- V2Te2O9 (Fdd2), electrons: r2SCAN + spin-orbit coupling (remark: The electrons are so heavy that they may hop rather than move in bands, which the calculation assumes) Seebeck coefficient at 900 K and a carrier concentration of 1e+18 cm⁻³ -812 μV/K, Seebeck coefficient at 900 K and a carrier concentration of 1e+19 cm⁻³ -614 μV/K, Seebeck coefficient at 900 K and a carrier concentration of 1e+20 cm⁻³ -416 μV/K, Seebeck coefficient at 900 K and a carrier concentration of 1e+21 cm⁻³ -216 μV/K
- orthorhombic BeGeAsP (I212121, orthorhombic): r2SCAN largest thickness-shear coupling k² 0.3 %, maximum effective transverse piezoelectric coefficient e31,f 0.15 C/m2, highest figure of merit for piezoelectric energy harvesting 0.2 GPa
- CuAlGeS4 (I-4): r2SCAN formation energy -0.73 eV atom⁻¹
- tetragonal ZnCu2Sr2O2Se2 (I4/mmm, tetragonal), negative charge carriers (e⁻): HSE06 + spin-orbit coupling highest power factor normalised by the relaxation time at 300 K 1.8 ×10¹⁰ W/(m K² s), highest power factor normalised by the relaxation time at 600 K 4.9 ×10¹⁰ W/(m K² s), highest power factor normalised by the relaxation time at 900 K 8.7 ×10¹⁰ W/(m K² s)
- monoclinic V2CrKO7 (P2/c, monoclinic): r2SCAN+U centroid of the K-projected phonon DOS 109 1/cm, centroid of the Cr-projected phonon DOS 313 1/cm, centroid of the V-projected phonon DOS 366 1/cm, centroid of the O-projected phonon DOS 462 1/cm
- monoclinic Sn2MnF6 (C2/c, monoclinic): r2SCAN+U+rVV10 site-resolved magnetic moment (Mn) 4.17 μ_B
- hexagonal GaS (P-6m2, hexagonal): r2SCAN+rVV10 vibrational free energy at 50 K 41 meV/atom, vibrational free energy at 100 K 38 meV/atom, vibrational free energy at 200 K 22 meV/atom, vibrational free energy at 298 K -3 meV/atom, vibrational free energy at 600 K -121 meV/atom, vibrational free energy at 1000 K -336 meV/atom
- monoclinic NbCaSi2O7 (C2, monoclinic): r2SCAN and HSE06 (remark: signs depend on the cell's orientation) piezoelectric polarisation per unit strain, e34 -0.53 C/m2, piezoelectric polarisation per unit strain, e36 0.07 C/m2
- triclinic GaInZnTeSe3 (P1, triclinic): r2SCAN and r2SCAN+rVV10 maximum Pockels coefficient r_max 5.34 pm/V, maximum electro-optic figure of merit n³r 102 pm/V, largest electro-optic n³r normalised to the permittivity along the field 9.83 pm/V
- Sn6SiO8 (P63mc), holes: r2SCAN + spin-orbit coupling highest power factor normalised by the relaxation time at 300 K 13 ×10¹⁰ W/(m K² s), highest power factor normalised by the relaxation time at 600 K 12 ×10¹⁰ W/(m K² s), highest power factor normalised by the relaxation time at 900 K 13 ×10¹⁰ W/(m K² s)
- triclinic Y2SiO7C (P-1, triclinic), for T = 300 K: r2SCAN frequency at 50% cumulative lattice thermal conductivity for 100 nm grains 86 1/cm, frequency at 90% cumulative lattice thermal conductivity for 100 nm grains 236 1/cm
- CuAuAl2O4 (P-6m2), holes: r2SCAN + spin-orbit coupling (remark: The undoped crystal's own electrons and holes change the coefficient by 10 μV/K or more up to 10¹⁸ per cm³ at 900 K, and the second set's often at heavier doping and lower temperature too. Those values hang on the gap, and on giving electrons and holes the same relaxation time. r2SCAN usually makes a gap too narrow. HSE06 gives these bands a gap of 2.11 eV) Seebeck coefficient at 600 K and a carrier concentration of 1e+18 cm⁻³ 725 μV/K, Seebeck coefficient at 600 K and a carrier concentration of 1e+19 cm⁻³ 527 μV/K, Seebeck coefficient at 600 K and a carrier concentration of 1e+20 cm⁻³ 331 μV/K, Seebeck coefficient at 600 K and a carrier concentration of 1e+21 cm⁻³ 153 μV/K